DFT results

N3Cl (Cmc21) / vdW-DF (remark: doubtful) / directionally averaged hole effective mass (harmonic mean) 6.668 m0
Cd3Se2S (Pm) / mBJ / directionally averaged hole effective mass (harmonic mean) 0.510 m0
C₁₂H₁₂Cl₄N₂Ni (P1̄) / DFT-PBEsol (remark: doubtful) / directionally averaged hole effective mass (harmonic mean) 4.262 m0
Rb₂TlBr₃ (Immm) / DFT (r2SCAN) (remark: doubtful) / directionally averaged hole effective mass (harmonic mean) 1.139 m0
C₇H₄F₂Se (P2₁/m) / HISS+SOC (remark: doubtful) / directionally averaged hole effective mass (harmonic mean) 1.318 m0
Bi₂Si₂O₇ (C2/m), (001) plane strained biaxially by -0.5% / DFT-PBEsol / directionally averaged hole effective mass (harmonic mean) 0.894 m0 / strain energy per atom 0.359 meV/atom / average in-plane stress (σ_xx + σ_yy)/2 (tensile > 0) -0.761 GPa
RuIn3 (P42/mnm) / N12 (remark: doubtful: the gap is so narrow that the bands may be inverted) / directionally averaged hole effective mass (harmonic mean) 0.284 m0
Ba₄N₂HCl (R3̄m) / DFT (r2SCAN) / directionally averaged hole effective mass (harmonic mean) 1.580 m0
LuCuO₃ (Pbcm), sheared by +0.75% between the [010] and [001] axes / DFT (r2SCAN) / directionally averaged hole effective mass (harmonic mean) 1.142 m0 / median optical transition energy 2.829 eV / strain energy per atom 0.132 meV/atom / τ 0.491 GPa
NaC9H7O7 (P-1), -1.5% uniaxial strain along [001] / DFT-PBEsol (remark: doubtful) / directionally averaged hole effective mass (harmonic mean) 2.656 m0
ordered SnSe₀.₅Te₀.₅ (Pmn2₁), +1.6% [100] uniaxial strain / TASK / directionally averaged hole effective mass (harmonic mean) 0.201 m0
Li2CdSiS2Se2 (Cc), -1.5% biaxial strain in the (001) plane / DFT (r2SCAN) / directionally averaged hole effective mass (harmonic mean) 0.951 m0 / strain energy per atom 2.774 meV/atom / average in-plane stress (σ_xx + σ_yy)/2 (tensile > 0) -1.256 GPa